Calculated properties

Calculations on ZnBa2TeO6 in No. 225 with r2SCAN yield an average volume per atom of 13.5 Å3/atom.
Calculations on TaFeRa2O6 in No. 123 with r²SCAN+U yield a density ρ of 8.93 g/cm^3 and an energy above the convex hull of competing phases of 29 meV/atom.
Calculations on CoBO3 in R-3c with r2SCAN yield an elastic shear modulus of 162 GPa and an elastic modulus (E) of 397 GPa.
With r2SCAN, we obtain for Ni2AuIn4Ga in R-3m a density ρ of 9.29 g/cm^3, an energy above the convex hull of competing phases of 60 meV/atom, an E_coh per atom of 3.38 eV atom⁻¹ and a N(E_F) of 0.30 per eV per atom.
With r²SCAN+rVV10, we obtain for half-Heusler SnAuEr in No. 216 (remark: 4f moments left out) a net spin moment of 0.00 μB/atom.
With LDA, we obtain for Ac2HAsO2 in No. 44 a net spin moment of 0.00 μB/atom.
With PBE, we obtain for Ni2EuSb2 in No. 139 a largest site-resolved magnetic moment of 6.79 μB, a saturation magnetisation μ_0M_s of 0.00 T, an abs(P(E_F)) of 0.0 % and a magnetic energy difference ΔE = E_other − E_FM (lowest-energy other order) of -6 meV per magnetic atom.
With r2SCAN, we obtain for KLaTc2O6 in R32 a density ρ of 6.33 g/cm^3, an energy above the convex hull of competing phases of 32 meV/atom and an E_coh per atom of 5.73 eV atom⁻¹.
With PBE, we obtain for PtMo8Ti in No. 99 an elastic shear modulus of 102 GPa and an elastic modulus (E) of 267 GPa.
Calculations on LiFeMo2O8 in P-1 with r²SCAN+U yield a computed bandgap of 2.81 eV.
With BEEF-vdW, we obtain for Sc2Pb in P4/nmm a density ρ of 6.58 g/cm^3 and a N(E_F) of 0.58 per eV per atom.
Experimentally, TiO2 (P42/mnm) has a density of 4.3 g/cm³ (rutile) and a cohesive energy of 6.5805 eV per atom (rutile, 0 K). Calculations on rutile (titania) with r²SCAN+rVV10 yield a density ρ of 4.28 g/cm^3, an energy above the convex hull of competing phases of 9 meV/atom and an E_coh per atom of 6.91 eV atom⁻¹.